DFT results

The (0 0 1) face of CuAl<sub>5</sub> [P2/m, No. 10] (20.0 Å thin film) was studied in PBE (remark: doubtful: it includes the strain energy of another functional's geometry), where its surface energy σ equals 0.76 J m⁻². Within PBEsol, the (100) surface of NaGa4 [I4/mmm] (8.4 Å film) is found to have a surface energy σ of 0.68 J m⁻². The (0 1 0) face of In<sub>3</sub>AlGaN<sub>2</sub>As<sub>3</sub> [Cm, No. 8] (5.8 Å thin film) was studied in PBE, where its surface energy σ equals 0.52 J m⁻². The (010) surface of TiPtSi [Pnma] (3.8 Å film) was studied in PW91 (remark: doubtful: it includes the strain energy of another functional's geometry), where its surface energy σ equals 2.02 J m⁻². The (11-20) surface of KScO2 [R-3m] (9.6 Å film) was studied in PBEsol, where its surface energy σ equals 1.03 J m⁻². Within WC, the (1 1 0) face of RuIr [P4/mmm, No. 123] (9.6 Å thin film) (remark: doubtful: it includes the strain energy of another functional's geometry) is found to have a surface energy σ of 3.48 J m⁻². In experiments on ZrO2 (tetragonal, P42/nmc), the mean surface energy is 0.9 J/m² (powder, nanostructure, surface enthalpy, nanocrystalline, area from XRD crystallite size, oxide melt solution calorimetry). Within PBEsol, the (1 0 0) face of ZrO<sub>2</sub> [P4<sub>2</sub>/nmc, No. 137] (7.2 Å thin film) (remark: doubtful: it includes the strain energy of another functional's geometry) is found to have a surface energy σ of 1.05 J m⁻². Within SevenNet-0+D3(BJ) (machine-learned potential), the (0 1 0) face of ZrGeO<sub>4</sub> [Cmmm, No. 65] (13.5 Å thin film) is found to have a surface energy σ of 1.23 J m⁻².